{"compound": "RbCrVCl6", "space_group": "P-31c", "system": "+1.5% biaxial strain in the (0001) plane", "method": "GGA-PBEsol", "net magnetic moment [μB/atom]": 0.67}
{"compound": "trigonal Eu₂MnH₆", "space_group": "No. 164", "method": "MACE-MPA-0 (machine-learned potential)", "elastic constant C44 [GPa]": 30.37, "Poisson's ratio (Hill average)": 0.174, "longitudinal speed of sound in a polycrystal [km/s]": 3.764, "transverse speed of sound in a polycrystal [km/s]": 2.364, "elastic Debye temperature [K]": 356.5}
{"compound": "Mg2Hg4SSe5", "space_group": "P3m1", "method": "PET-MAD-S 1.6+D3(BJ) (machine-learned potential)", "bulk modulus [GPa]": 50}
{"compound": "hexagonal La₂PdAs₂", "space_group": "No. 194", "system": "(0001) plane strained biaxially by +3%", "method": "rMGGAC", "theoretical band gap [eV]": 0.00}